According to r2SCAN with HSE06's shift, melt-quenched amorphous Ge0.38Te0.34Sb0.16As0.12 (remark: a learned potential made the glass) has a refractive index at 1550 nm of 4.962. According to DFT-r2SCAN, melt-quenched amorphous Te0.45Sb0.29Ge0.26 (remark: a learned potential made the glass) has a static dielectric constant of 39.0.